- L10 FeNi, +0.75% strain applied along the [001] axis: CHGNet 0.3.0 (machine-learned potential) strain energy per atom 0.099 meV atom⁻¹, σ (uniaxial, tension positive) 0.363 GPa
- LiLaMo2O8 (I-4): DFT (PBE) (remark: doubtful: it includes the strain energy of another functional's geometry) formation energy -2.41 eV/atom
- InY5N6 (C2/m, No. 12): PET-MAD-S 1.6 (machine-learned potential) formation energy -1.67 eV/atom
- Pt2FeRe (Pmmm, No. 47), in the unit cell of MnFePt2: DFT (PBEsol) magnetization M 0.00 Bohr magnetons per atom
- ZrHfGe2O8 (C222, No. 21): DFT (PBE) (remark: doubtful) mh* (harmonic average over directions) 4.806 m₀
- hexagonal-diamond Ge, (10-10) biaxial strain, ε = +1.2%: DFT (PBEsol) lowest optical phonon frequency at Γ (imaginary shown as negative) 51.70 cm-1
- LaNdI4, ultrathin sheet: HSEsol theoretical band gap Eg 0.00 eV
- rock-salt VC (Fm-3m, No. 225), (001) biaxial strain, ε = +2%: DFT (PBEsol) (remark: without LO-TO splitting) highest-frequency Γ mode without LO–TO splitting 595 cm-1
- Sc4CdMgO8 (F-43m, No. 216), in the unit cell of MgCdIn4O8: hybrid DFT (HSE06) theoretical minimum direct band gap 4.903 eV
- PbCdSe2 (P4/mmm, No. 123): DFT (PBE) lattice parameter along the a axis 4.234 Å, cell length c 5.981 Å, D_calc 7.397 g/cm^3, mean NN distance 2.990 Å
- TiSi (Cmmm): LAK N(E) within ~0.2 eV of EF 0.517 states/eV per atom, mean Fermi velocity ⟨vF⟩ 4.772 10⁵ m/s
- B3PAsSb (P3m1): MACE-MPA-0 (machine-learned potential) atomic volume 14.7 Å³ per atom
- AlCu2Ni (P2/m, No. 10), (001) biaxial strain, ε = +0.5%: DFT (PBE) maximum distance from Ni to its first-shell neighbors 2.743 Å
- wurtzite AlP (P6_3mc, No. 186), (11-20) biaxial strain, ε = -3.6%: GFN1-xTB (tight binding) lowest optical phonon frequency at Γ (imaginary shown as negative) 83.15 cm-1
- Fe6Co5Ni (Pmmm), +1.5% shear strain between [010] and [100]: DFT (PBEsol) magnetization M 2.14 Bohr magnetons per atom
- AlSc2Y2N5 (Cm, No. 8), -3.6% strain applied along the [100] axis: PET-MAD-S 1.6+D3(BJ) (machine-learned potential) atomic volume 12.0 Å³ per atom
- AlAg (P-6m2, No. 187), (0001) biaxial strain, ε = +1.6%: DFT (PBE) (remark: without LO-TO splitting) highest-frequency Γ mode without LO–TO splitting 246 cm-1
- HfSi2C3 (P6_3mc, No. 186): DFT (PBEsol) theoretical minimum direct band gap 0.897 eV
- Mn3FeAg2O8 (Pmc2_1, No. 26): PBE+U magnetization M 1.07 Bohr magnetons per atom
- ZrMg2O4 (Imma, No. 74): PET-MAD-S 1.6 (machine-learned potential) atomic volume 11.8 Å³ per atom
- willemite-II Si3N4 (I-43d, No. 220), external pressure of 8 GPa: SevenNet-0 (machine-learned potential) lowest optical phonon frequency at Γ (imaginary shown as negative) 253.9 cm-1
- TiHfSiGe (Pmm2, No. 25): MACE-MPA-0 (machine-learned potential) (remark: doubtful) atomic volume 16.9 Å³ per atom
- BaMn2Bi2 (I4/mmm), +3.6% biaxial strain in the (100) plane: SevenNet-l3i5 (machine-learned potential) atomic volume 30.3 Å³ per atom
- Hf2N2S (P63/mmc): PET-MAD-S 1.6 (machine-learned potential) elastic stiffness coefficient c44 57.85 GPa, polycrystalline Poisson's ratio ν (Hill average) 0.337, longitudinal acoustic velocity (polycrystalline average) 5.076 km s⁻¹, isotropic aggregate VS 2.519 km s⁻¹, Debye temperature ΘD from the average sound velocity 347.7 K
- cinnabar-type HgSe (P3_221, No. 154), in the unit cell of HgS: PBE+D3(BJ) mean NN distance 2.569 Å, average nearest-neighbor distance at the 2-coordinate Se site 2.569 Å
- MoReO6 (P4/nmm, No. 129), (001) biaxial strain, ε = -1.5%: MACE-MPA-0 (machine-learned potential) strain energy per atom 8.176 meV atom⁻¹, avg. in-plane stress (+ = tension) -6.064 GPa
- PdFeMn (P3m1, No. 156): DFT (LDA) (remark: not the ground state) theoretical band gap Eg 0.00 eV
- CrRu2Sr3O9 (Cmcm, No. 63): PBE+U maximum atom-resolved spin moment 2.760 Bohr magnetons
- NiCoSi2 (Pmc2_1, No. 26), (001) biaxial strain, ε = -1.6%: PET-OMat-S (machine-learned potential) strain energy per atom 5.168 meV atom⁻¹, avg. in-plane stress (+ = tension) -4.442 GPa
- MoWN2 (Pmm2, No. 25), +1% strain applied along the [100] axis: PET-OMat-S (machine-learned potential) atomic volume 10.3 Å³ per atom
- Al2Sc2GaYN6 (C2, No. 5), external pressure of 6 GPa: DFT (PBE) atomic volume 10.6 Å³ per atom
- Hg4PbSe5 (Imm2, No. 44): DFT (LDA) D_calc 7.816 g/cm^3, mean NN distance 2.656 Å, lattice parameter along the a axis 4.345 Å, b-axis lattice constant 22.45 Å, cell length c 6.119 Å, average nearest-neighbor distance at the 4-coordinate Hg site 2.642 Å